formula & space group & system & theory & electronic DOS in a window of about ±0.4 eV centered on the Fermi energy [states/eV per atom] \\
\hline
hexagonal Mg$_{6}$AlSn & P-6m2, hexagonal & In substitutional on Mg (site 2 of 2), 1 in 18 & DFT (PBE) & 0.426 \\
orthorhombic Pt$_{3}$Au$_{2}$Ag & Amm2, orthorhombic & neutral Au-site vacancy (site 1 of 2), 36-atom cell & DFT (PBEsol) & 0.574 \\
Th2Cu & I4/mcm & - & r2SCAN+SOC & 1.067 \\
1T-TiS$_{2}$ & P-3m1, trigonal & under +1.5% of biaxial strain in the (0001) plane & DFT (LDA) & 0.229 \\